First-principles data

wurtzite GaN (P6_3mc), defect pair of Fe substituting for Ga and F substituting for N, charge +2, spin 5/2, about Cs symmetry, nucleus: F with 1 Fe at 2.10 Å and 3 Ga at 2.21 to 2.31 Å, part of the defect, 2.1 Å from the atom with the most spin / PBEsol on HSE06 geometries (remark: in a test radical the isotropic part was over 25% off the all-electron value) / isotropic ¹⁹F hyperfine coupling a 64.4 MHz / axial ¹⁹F hyperfine coupling b (A∥ = a + 2b) 16.1 MHz